Computed values

MACE-MPA-0 (machine-learned potential) predicts that Cu2AgAsSeS3 [Cm] has a volume per atom of 20.8 Å3/atom.
PBEsol+D3(BJ) gives diphosphorus triselenide [P-3m1] a wavenumber of the lowest-lying optical phonon at the Brillouin zone centre (negative if imaginary) of 96.28 cm-1.
GGA-PBEsol predicts that Au6InSn [Fmmm] has a volume per atom of 18.7 Å3/atom.
PBEsol+SOC gives Mg2GdCu [I4/mmm] a DOS near EF (about ±0.4 eV) of 0.979 states/eV per atom, a largest atomic spin magnetic moment of 6.865 Bohr magnetons and a magnitude of the largest atomic orbital magnetic moment of 0.080 Bohr magnetons.